Computed values

[r2SCAN] orthorhombic Mn4CoNi3 (Fmm2) (remark: not the ground state; doubtful): density of states within about 0.4 eV of the Fermi level = 1.308 states/eV per atom, shear modulus (Hill average) = 124.4 GPa, Young's modulus (Hill average) = 325.7 GPa, highest zone-centre vibration of the computed cell = 319.3 cm⁻¹, Poisson's ratio (Hill average) = 0.309, longitudinal speed of sound in a polycrystal = 6.994 km/s